Calculated properties

CdHg3SSe3 in Pm; PET-MAD-S 1.6 (machine-learned potential); bulk modulus K 49 GPa
PdRuZr4 in P4/mmm; PBEsol; bulk modulus K 142 GPa
Sc2GeS in R-3m; HSE06; bulk modulus K 84 GPa
ZnZr3Hf2 in P4/mmm; PBEsol; bulk modulus K 103 GPa
PbBeSSe in R3m; PBEsol; bulk modulus K 24 GPa
TaSc2LiO6 in P21/c; MACE-MPA-0 (machine-learned potential); bulk modulus K 107 GPa
ordered MgHf0.5Zr0.5Cu2 in P4/mmm; PBEsol; bulk modulus K 114 GPa
AlAuZr in P63/mmc; PBEsol; bulk modulus K 132 GPa
ordered Zn0.25Cd0.5Hg0.25Se in Cm; PET-MAD-S 1.6 (machine-learned potential); bulk modulus K 50 GPa
Co2NiRu5 in I4/mmm; PBEsol; bulk modulus K 302 GPa
calcium disulfide in I4/mcm; PET-OMAD-S (machine-learned potential); bulk modulus K 57 GPa
In2Ga3AsBi4 in R3m; MACE-MPA-0 (machine-learned potential); bulk modulus K 39 GPa
HgCa2NAs in P4/mmm; HSE06; bulk modulus K 70 GPa
In2GaNaBr6 in R-3; PET-MAD-S 1.6 (machine-learned potential); bulk modulus K 16 GPa
ordered BaSn0.5Ge0.5 in Amm2; MACE-MPA-0 (machine-learned potential); bulk modulus K 33 GPa
ordered TlGaS1.5Te0.5 in P3m1; LDA; bulk modulus K 32 GPa